DFT results

Calculations on the H–Xe pair (neutral atoms, isolated) (b = 0 trajectory on the lowest electronic state found, as a function of relative translational energy) with scalar-relativistic Hartree-Fock (remark: not checked against measurements) yield a distance of closest approach (at 1000 eV) of 0.2116 Å and a distance of closest approach (at 3000 eV) of 0.1126 Å.

Calculations on the etch reaction LaCl3(s) + 2 Hacac(g) → LaCl(acac)2(g) + 2 HCl(g) of crystalline LaCl3 in P63/m with ωB97M-V//r2SCAN+rVV10 (remark: only r2SCAN+rVV10 has a lab check's verdict) yield an overall reaction energy per atom removed of 2.73 eV.

Calculations on one HCl molecule in amorphous SiO2 (at one cell's bottleneck, in a ring of 7 Si and 7 O atoms, centred 2.1 Å from the nearest atom of the undisturbed glass, closest contact H to O 2.06 Å) with r2SCAN on r2SCAN+rVV10 geometries (remark: not checked against measurements; a learned potential made the glass) yield a barrier to permeation (highest point of the easiest path through the glass, relative to the free gas) of 1.34 eV and a barrier to diffusion (highest point of the easiest path through the glass, relative to the lowest site) of 1.50 eV.

With TASK on r2SCAN geometries, we obtain for InGaZnO4 (space group R3m) doped with 3.1×10²¹ cm⁻³ Si on 25% of the In sites (Ga and Zn ordered into separate layers, periodic impurities in the neutral charge state, lattice vectors from r2SCAN before doping, SOC off) (remark: the same calculation in HSE06 missed its lab check) an optical effective mass along c (undoped host with as many electrons in rigid bands) of 1.07 m_e and an optical effective mass perpendicular to c (undoped host with as many electrons in rigid bands) of 0.549 m_e.

With r2SCAN on r2SCAN+rVV10 geometries, we obtain for the reaction P-O + H2 → P-H + H-O of one molecule with one P-O bond in borophosphosilicate glass (Si28B6P4O75, B:P:Si = 3:2:14) (lowest of all such bonds tested) (remark: barely checked against measurements; the glass is a bond-switching model; probably about 0.2 eV too low, to judge by coupled cluster on molecules; a higher saddle may lie on the way; the H passes by way of another atom) a transition-state energy (relative to the free gas and the empty glass) of 1.07 eV.

With r2SCAN+rVV10, we obtain for non-defect Si-O bond near the interface of a-SiO2 covered by a-ZrO2 (1.4 Å into the amorphous SiO2 from interface 1, total charge 0, reaction: Si-O + H2 → Si-H + H-O) (remark: one path at one site in one model; the products have a lower arrangement; not checked against measurements) an energy of the final state relative to the neutral site alone and H2 in the gas of 2.84 eV.

Calculations on the gas-phase dissociative electron attachment e⁻ + NHCl2 → NCl2 + H⁻ with ωB97M-V//ωB97X-D3(BJ) (remark: not checked against measurements) yield a thermochemical threshold energy at 0 K of 2.62 eV.

Calculations on the 8-formula-unit anatase TiO2 supercell with 1 Ge substituted for Ti (P-42m symmetry, no external stress, undistorted anatase cell axes, a ≤ b) with PBEsol on r2SCAN+rVV10 geometries (remark: this method missed its lab check) yield an optical permittivity along a of 6.46, an optical permittivity along b of 6.46 and an optical permittivity along c of 6.08.